Compound, System, Method, Remark, Core-level Al 2p3/2 binding-energy shift (relative to the substrate's own line) [eV]
amorphous Al₂O₃ surface with F at an areal density of 7.2 atoms/nm², "surface Al atom (bonded to 2 F and O, and to F of the adsorbate; level with the adsorbate-free surface's top heavy atom) beside reacted CF2 (split into CF (on Al and O) and F (on Al)), 0.90 nm⁻² coverage", HSE06 ΔSCF on r2SCAN+rVV10 geometries, "its lab check passed, but had no case like this; one small patch, and a learned potential made the glass; the surface is metastable, as it has a lower form; other products may be lower", 0.14